La5AgS8 (I-4) was studied in r2SCAN+SOC, where its calculated widest gap near the Fermi level equals 1.850 eV and its calculated gap between filled and empty levels equals 1.850 eV. Within HSE06, neutral Se_S (next to 4 Cd) in Cd3 Mg1 S2 Se2 (Amm2, #38) (32-atom cell) is found to have a calculated widest gap near the Fermi level of 2.095 eV and a calculated gap between filled and empty levels of 2.095 eV. Neutral Hf_i in Hf2 S7 Se1 Zr2 (P3m1, #156) (48-atom cell) was studied in rVV10, where its calculated widest gap near the Fermi level equals 0.290 eV and its calculated gap between filled and empty levels equals 0.000 eV. Within LDA, neutral V_Br (site 2 of 2) in Br3 Cs1 K2 (Immm, #71) (30-atom cell) (remark: doubtful: the moment doesn't fit the electron count, so bands are partly filled on this k-mesh) is found to have a calculated widest gap near the Fermi level of 3.611 eV and a calculated gap between filled and empty levels of 0.000 eV.